formula & symmetry & method & calculated band gap [eV] \\
\hline
Cs2MoS4 & Pnma & HSE06 & 2.55 \\
Ag2HgSiTe3Se & Cm & r²SCAN+rVV10 & 0.51 \\